Simulation summary

Task: estimate the PET-OMat-S (machine-learned potential) result for Al₄Ni₃Ru₂W [P4mm, No. 99].
Answer: volume per atom 13 A^3/atom

Task: estimate the r2SCAN result for Cu₈Mo [I4/mmm, No. 139].
Answer: volume per atom 12 A^3/atom

Q: What does SevenNet-0 (machine-learned potential) give for SnHgCa [P6₃/mmc, No. 194] (remark: doubtful: it relaxed to a cell whose proportions differ from the given one's by over 8%)?
A: The volume per atom is 27 A^3/atom.

Task: estimate the LAK result for CuNb [P4/mmm, No. 123].
Answer: volume per atom 16 A^3/atom

Task: estimate the HSE06 result for Al₂CuAgS₄ [I4̄2m, No. 121] (at 10 GPa).
Answer: volume per atom 18 A^3/atom

Q: What does PBEsol give for Al₅CoMn₄ [P4/mmm, No. 123]?
A: The volume per atom is 12 A^3/atom.

Q: What does PET-OMat-S (machine-learned potential) give for Au2CuIn4 [R-3m]?
A: The volume per atom is 23 A^3/atom.

Q: What does PBE give for Zn₈Fe₄Lu [Fmm2, No. 42]?
A: The volume per atom is 15 A^3/atom.